Simulation summary

Crystal	Space group	System	Method	Remark	Result
Sc16O15	R-3m	(10-14) surface	r2SCAN meta-GGA	on the ScO side of (10−14), next to Sc	r²SCAN barrier height ΔE‡ for dissociating adsorbed H2 0.02 eV; r²SCAN co-adsorption energy of adjacent H2 fragments -1.48 eV; r2SCAN saddle-point energy for H2 dissociation -0.12 eV
ZnAl2GeN4	Pmn2_1	(010) surface plane	r2SCAN meta-GGA	on (010), nearest to N and Zn	r²SCAN barrier height ΔE‡ for dissociating adsorbed H2 0.04 eV; r2SCAN saddle-point energy for H2 dissociation -0.09 eV
Hf2ZrN2	R-3m	(01-15) surface	r2SCAN meta-GGA	on (01−15), next to Hf	r²SCAN barrier height ΔE‡ for dissociating adsorbed H2 0.15 eV; r²SCAN co-adsorption energy of adjacent H2 fragments -1.19 eV; r2SCAN saddle-point energy for H2 dissociation -0.03 eV
Y3BBr3	I4_132	(100) surface plane	r2SCAN meta-GGA	on (100), next to Y	r²SCAN barrier height ΔE‡ for dissociating adsorbed H2 0.16 eV; r2SCAN saddle-point energy for H2 dissociation -0.07 eV
Cr3AlC2	P6_3/mmc	(10-10) surface plane	r2SCAN meta-GGA	on (10−10), next to Cr	r²SCAN barrier height ΔE‡ for dissociating adsorbed H2 0.09 eV; r2SCAN saddle-point energy for H2 dissociation -0.16 eV
chalcopyrite MgSnAs2	-	(110) surface plane	r2SCAN meta-GGA	on (110), next to As and Mg	r²SCAN barrier height ΔE‡ for dissociating adsorbed H2 1.09 eV; r2SCAN activation energy for H2 dissociation from the gas phase 0.982 eV; r²SCAN co-adsorption energy of adjacent H2 fragments 0.77 eV; r2SCAN saddle-point energy for H2 dissociation 0.98 eV
AuCu3-type YIn3	Pm-3m	(111) surface plane	r2SCAN meta-GGA	on (111), next to In and Y	r²SCAN barrier height ΔE‡ for dissociating adsorbed H2 0.75 eV; r2SCAN activation energy for H2 dissociation from the gas phase 0.493 eV; r2SCAN saddle-point energy for H2 dissociation 0.49 eV
CdAu2GeTe2S2	C2	(101) surface plane	r2SCAN meta-GGA	on (101), next to Au	r²SCAN barrier height ΔE‡ for dissociating adsorbed H2 0.63 eV; r2SCAN activation energy for H2 dissociation from the gas phase 0.555 eV; r²SCAN co-adsorption energy of adjacent H2 fragments 0.33 eV; r2SCAN saddle-point energy for H2 dissociation 0.56 eV
LaYO2(O2)	Cm	(010) surface plane	r2SCAN meta-GGA	on (010), next to La and O	r²SCAN barrier height ΔE‡ for dissociating adsorbed H2 0.48 eV; r2SCAN activation energy for H2 dissociation from the gas phase 0.361 eV; r2SCAN saddle-point energy for H2 dissociation 0.36 eV
chalcopyrite GaAlN2	-	(110) surface plane	r2SCAN meta-GGA	on (110), nearest to Al and N	r²SCAN barrier height ΔE‡ for dissociating adsorbed H2 0.17 eV; r2SCAN saddle-point energy for H2 dissociation -0.03 eV
FeB-type HfSi	-	(210) surface plane	r2SCAN meta-GGA	on (210), next to Hf	r²SCAN barrier height ΔE‡ for dissociating adsorbed H2 0.58 eV; r2SCAN activation energy for H2 dissociation from the gas phase 0.208 eV; r2SCAN saddle-point energy for H2 dissociation 0.21 eV
η-Ta2N3	Pnma	(101) surface plane	r2SCAN meta-GGA	on (101), next to N and Ta	r²SCAN barrier height ΔE‡ for dissociating adsorbed H2 0.39 eV; r2SCAN activation energy for H2 dissociation from the gas phase 0.244 eV; r²SCAN co-adsorption energy of adjacent H2 fragments -1.04 eV; r2SCAN saddle-point energy for H2 dissociation 0.24 eV
Zr2AlGe	P21/m	(012) surface	r2SCAN meta-GGA	on (012), next to Zr	r²SCAN barrier height ΔE‡ for dissociating adsorbed H2 0.14 eV; r2SCAN saddle-point energy for H2 dissociation -0.26 eV
ZrTa2C3	Immm	(010) surface	r2SCAN meta-GGA	on (010), next to C and Ta	r²SCAN barrier height ΔE‡ for dissociating adsorbed H2 0.71 eV; r2SCAN activation energy for H2 dissociation from the gas phase 0.553 eV; r²SCAN co-adsorption energy of adjacent H2 fragments 0.32 eV; r2SCAN saddle-point energy for H2 dissociation 0.55 eV
CaYMg6	Amm2	(011) surface plane	r2SCAN meta-GGA	on the second side of (011), nearest to Y	r²SCAN barrier height ΔE‡ for dissociating adsorbed H2 0.04 eV; r2SCAN activation energy for H2 dissociation from the gas phase 0.026 eV; r2SCAN saddle-point energy for H2 dissociation -0.16 eV
La3CuGeS7	P6_3	(10-10) surface plane	r2SCAN meta-GGA	on (10−10), next to La and S	r²SCAN barrier height ΔE‡ for dissociating adsorbed H2 0.73 eV; r2SCAN activation energy for H2 dissociation from the gas phase 0.592 eV; r²SCAN co-adsorption energy of adjacent H2 fragments 0.54 eV; r2SCAN saddle-point energy for H2 dissociation 0.59 eV
CaZn3Ga	I4mm	(112) surface	r2SCAN meta-GGA	on the Ga side of (112), next to Ca and Zn	r²SCAN barrier height ΔE‡ for dissociating adsorbed H2 0.63 eV; r2SCAN activation energy for H2 dissociation from the gas phase 0.54 eV; r²SCAN co-adsorption energy of adjacent H2 fragments -0.38 eV; r2SCAN saddle-point energy for H2 dissociation 0.54 eV
Ti3InB	Pm-3m	(100) surface plane	r2SCAN meta-GGA	on the Ti2B side of (100), next to Ti	r²SCAN barrier height ΔE‡ for dissociating adsorbed H2 0.04 eV; r2SCAN saddle-point energy for H2 dissociation -0.25 eV
Hf3ZnN	Cmcm	(130) surface plane	r2SCAN meta-GGA	on (130), next to Hf	r²SCAN barrier height ΔE‡ for dissociating adsorbed H2 0.08 eV; r2SCAN saddle-point energy for H2 dissociation -0.31 eV
chalcopyrite MgSiAs2	I-42d	(110) surface plane	r2SCAN meta-GGA	on (110), next to As and Mg	r²SCAN barrier height ΔE‡ for dissociating adsorbed H2 0.87 eV; r2SCAN activation energy for H2 dissociation from the gas phase 0.754 eV; r²SCAN co-adsorption energy of adjacent H2 fragments 0.76 eV; r2SCAN saddle-point energy for H2 dissociation 0.75 eV
MgHgZn2S4	I-42m	(102) surface plane	r2SCAN meta-GGA	on (102), next to Hg and S	r²SCAN barrier height ΔE‡ for dissociating adsorbed H2 1.13 eV; r2SCAN activation energy for H2 dissociation from the gas phase 0.983 eV; r²SCAN co-adsorption energy of adjacent H2 fragments 0.08 eV; r2SCAN saddle-point energy for H2 dissociation 0.98 eV
La4SbTe3	I4/mmm	(100) surface plane	r2SCAN meta-GGA	on (100), next to La	r²SCAN barrier height ΔE‡ for dissociating adsorbed H2 1.18 eV; r2SCAN activation energy for H2 dissociation from the gas phase 1.03 eV; r²SCAN co-adsorption energy of adjacent H2 fragments 0.54 eV; r2SCAN saddle-point energy for H2 dissociation 1.03 eV
Eu2ZnSn3	P6_3/mmc	(10-14) surface plane	r2SCAN meta-GGA	on (10−14), next to Eu and Zn	r²SCAN barrier height ΔE‡ for dissociating adsorbed H2 0.27 eV; r2SCAN activation energy for H2 dissociation from the gas phase 0.129 eV; r2SCAN saddle-point energy for H2 dissociation 0.13 eV
CuZn2AlSe4	I-42m	(102) surface plane	r2SCAN meta-GGA	on (102), next to Al and Se	r²SCAN barrier height ΔE‡ for dissociating adsorbed H2 0.84 eV; r2SCAN activation energy for H2 dissociation from the gas phase 0.781 eV; r²SCAN co-adsorption energy of adjacent H2 fragments 0.16 eV; r2SCAN saddle-point energy for H2 dissociation 0.78 eV
scheelite-type SrMoO4	I4_1/a	(001) surface plane	r2SCAN meta-GGA	on (001), next to Mo, O and Sr	r²SCAN barrier height ΔE‡ for dissociating adsorbed H2 1.54 eV; r2SCAN activation energy for H2 dissociation from the gas phase 1.439 eV; r2SCAN saddle-point energy for H2 dissociation 1.44 eV
Zr5Sb3N	P6_3/mcm	(10-10) surface plane	r2SCAN meta-GGA	on (10−10), next to Zr	r²SCAN barrier height ΔE‡ for dissociating adsorbed H2 0.11 eV; r2SCAN saddle-point energy for H2 dissociation -0.13 eV; r²SCAN co-adsorption energy of adjacent H2 fragments -1.94 eV
Ca3Ag2Al7	R-3m	(10-11) surface plane	r2SCAN meta-GGA	on (10−11), next to Ca	r²SCAN barrier height ΔE‡ for dissociating adsorbed H2 0.25 eV; r2SCAN activation energy for H2 dissociation from the gas phase 0.16 eV; r2SCAN saddle-point energy for H2 dissociation 0.16 eV
NbPd6Ag	P4/mmm	(001) surface plane	r2SCAN meta-GGA	on the PdAg side of (001), next to Pd	r²SCAN barrier height ΔE‡ for dissociating adsorbed H2 0.20 eV; r2SCAN saddle-point energy for H2 dissociation -0.16 eV
Tl2TiO3	Pnma	(101) surface plane	r2SCAN meta-GGA	on (101), nearest to O and Tl	r²SCAN barrier height ΔE‡ for dissociating adsorbed H2 0.88 eV; r2SCAN activation energy for H2 dissociation from the gas phase 0.792 eV; r2SCAN saddle-point energy for H2 dissociation 0.79 eV
MgIrO4	P2/c	(010) surface plane	r2SCAN meta-GGA	on (010), nearest to O	r²SCAN barrier height ΔE‡ for dissociating adsorbed H2 0.78 eV
Hf5Si4	P4_12_12	(110) surface plane	r2SCAN meta-GGA	on (110), next to Hf	r²SCAN barrier height ΔE‡ for dissociating adsorbed H2 0.14 eV; r2SCAN saddle-point energy for H2 dissociation -0.22 eV
Mg2Pd5Cu	Pbam	(201) surface	r2SCAN meta-GGA	on (201), next to Pd	r²SCAN barrier height ΔE‡ for dissociating adsorbed H2 0.01 eV; r²SCAN co-adsorption energy of adjacent H2 fragments -1.05 eV; r2SCAN saddle-point energy for H2 dissociation -0.37 eV